Q: What does r2SCAN meta-GGA give for hexagonal LaNi2Rh3 [P6/mmm]?
A: The bulk modulus B0 is 176 GPa.

Q: What does r2SCAN+DMFT at 600 K, paramagnetic, with an assumed rate for phonons give for monoclinic Ca2RuO4 [P21/c]?
A: The DMFT resistivity at 600 K is 426 uOhm cm.

Task: estimate the HSE06 hybrid DFT result for monoclinic AuAsS [P21/m].
Answer: calculated E_gap 0.45 eV

Task: estimate the r2SCAN meta-GGA result for trigonal Y2ScS3 [P-3m1].
Answer: width of the transparency window above the lowest plasmon 0.00 eV, hyperbolic bandwidth 0.00 eV, metric chroma (C*) 36, CIELAB L* 89, redness (a*) -5 and CIELAB yellow-blue coordinate b* 36

Q: What does r2SCAN meta-GGA give for tetragonal ZrNi2Al5 [I4/mmm]?
A: The electrical resistivity due to phonon scattering at 300 K in the direction of highest conductivity (r²SCAN plus any spin-orbit coupling correction) is 11.10 uOhm cm.

Q: What does r2SCAN meta-GGA give for tetragonal ThSc2Mg [P4/mmm]?
A: The magnetization M is 0.00 Bohr magnetons per atom.

Q: What does r2SCAN meta-GGA give for ZrSnTe4 [Cmc21]?
A: The volume per atom is 33.7 Å^3/atom.

Task: estimate the Meep, on r2SCAN with the gap of HSE06 result for monoclinic Ca2AgO3 [C2/m].
Answer: wire-grid polarisation extinction ratio for 193 nm light 9.0 dB and pass-axis transmittance of the wire grid at 193 nm 56 %

Q: What does r2SCAN meta-GGA give for hexagonal SiP2O7 [P63/m]?
A: The bulk modulus B0 is 95 GPa.

Task: estimate the full matrix elements in PBEsol, on HSE06's bands result for rhombohedral LiNbO3 [R3c].
Answer: μn computed using full matrix elements 6 cm²/Vs

Q: What does r2SCAN meta-GGA give for the (331) cubic YMgZn2 surface [Fm-3m]?
A: The WF is 3.81 eV.

Q: What does r2SCAN meta-GGA give for Ca2CuNiN2 [Pmmm]?
A: The volume per atom is 14.9 Å^3/atom.